Computed values

HSE06-D3(BJ)//r2SCAN+rVV10 gives tricarbonyl(trimethylenemethane)ruthenium adsorbed on a full inhibitor layer of CF3COOH (bound by CF3COOH + OH* → C2O2F3* + H2O; 3.4 per nm²), less one molecule per cell, on a-SiO$_{2}$ slab with 4.1 surface OH per nm² (1.45 nm² supercell) (remark: not checked against measurements; one patch of a glass that a learned potential made; the slab has a lower form) a molecular adsorption energy, E(surface + molecule) − E(surface) − E(molecule) of -0.60 eV.
HSE gives Ag on the Ga site in InGaZnO$_{4}$ (P2/m) (ordered cation arrangement, net magnetization 0 μB (q = 0), 1 μB (q = -1)) (remark: such barriers missed their lab check, and real ones can be far lower) a classical activation energy for electron capture at charge 0, from the CC diagram of 0.06 eV, an E$_{b}$ (Marcus), electron capture, q = 0 of 0.08 eV, a classical h⁺ capture barrier (CCD curve crossing, q$_{initial}$ = -1) of 0.15 eV and a nonradiative hole capture barrier in the Marcus approximation, charge state -1 before capture of 0.10 eV.